GaSb2O4Br (space group P4/mmm) by PBEsol => n at 193 nm 1.408, extinction coefficient κ (λ = 193 nm) 1.883, static refractive index n(0) averaged over directions 2.619
BaHfIrAl (space group F-43m) by r2SCAN (remark: doubtful: two programs disagree under PBEsol) => n at 193 nm 1.648, extinction coefficient κ (λ = 193 nm) 2.540